We ran HISS on an O vacancy with added H near the interface of amorphous SiO2 on amorphous InGaZnO4 (0.8 Å into the amorphous InGaZnO4 from interface 1) (remark: one site in one model; a lower structure may be missing; the passivant doesn't stay bonded at the defect; not checked against measurements) and found that its binding energy (positive if bound) relative to a free H atom (Fermi level at the CBM of amorphous InGaZnO4) is 3.10 eV.